DFT results

O-precovered Mo(110) (6.8 O per nm²) with adsorbed PF3, in-plane cell area 1.75 nm²
functional: r²SCAN+rVV10//rev-vdW-DF2
remark: the same calculation in rev-vdW-DF2 missed its lab check on clean surfaces; the clean surface's cell may differ in width
shift in adsorption energy vs. the clean surface (positive if weaker): 0.13 eV

O adatom on Rh(111) precovered with 10.2 O atoms per nm², in-plane cell area 1.57 nm²
functional: optB88-vdW//rev-vdW-DF2
remark: the same calculation in rev-vdW-DF2 missed its lab check on clean surfaces; the clean surface's cell may differ in width
shift in adsorption energy vs. the clean surface (positive if weaker): 0.96 eV

NH3 adsorbed on Ru(0001) precovered with 1.3 dmpd per nm², 1.59 nm² cell, dmpd: 2,4-dimethylpentadienyl
functional: RPBE//rev-vdW-DF2
remark: the same calculation in rev-vdW-DF2 missed its lab check on clean surfaces; the clean surface's cell may differ in width
shift in adsorption energy vs. the clean surface (positive if weaker): 0.35 eV